DFT results

compound	symmetry	case	lab value	functional	remark	work function [eV]
AgCoZr4	P4/mmm, #123	(110) facet, 6.8 Å thin film	-	HSE06	doubtful	3.77
InZnY2	Fm-3m, #225	(110) facet, 12.8 Å thin film	-	HSE06	-	3.75
Ni2Co2Fe	R3m, #160	(11-20) facet, 3.7 Å thin film	-	r²SCAN	-	4.16
Rh5Zn	P4/mmm	(101) surface, 5.2 Å film	-	PBEsol	-	4.80
Au2Y	I4/mmm, #139	(001) facet, 4.5 Å thin film	-	HSEsol	-	4.46
Ga2Pt2SrBa	P-3m1, #164	(11-20) facet, 8.7 Å thin film	-	optB88-vdW	-	3.38
CoSi	P2_1/c, #14	(001) facet, 9.0 Å thin film	CoSi (P213): work function 4.87 eV (polycrystal)	PBEsol	-	4.66
BiPt2Y2	P4/mbm, #127	(100) facet, 7.9 Å thin film	-	r2SCAN+SOC	-	3.44
Nb2Ta	-	(001) slab, thickness: approx. 10 Å	-	r²SCAN	-	3.68
Si3C2Ge	Pmn21	(100) surface, 4.7 Å film	-	r²SCAN	-	4.89
ZrIrAs	P-6m2	(11-20) surface, 8.7 Å film	-	PBEsol	-	4.15
Ti3Zr2Ge4	P2_1/c, #14	(010) facet, 3.4 Å thin film	-	LDA	-	3.68
AlRu4Ta2Ti	P4/mmm, #123	(110) facet, 4.4 Å thin film	-	PBEsol	-	4.63
HfTa5Mo4	P4/mmm	(101) surface, 9.5 Å film	-	PBEsol	-	3.88
FeBaSi3	-	(100) slab, ≈8-Å-thick layer with the outermost Fe substituted by Co, indices in the ordered crystal's lattice basis	-	vdW-DF-cx	-	3.04
Bi4Rh2Mg	R-3m, #166	(10-11) facet, 11.6 Å thin film	-	r²SCAN	-	4.10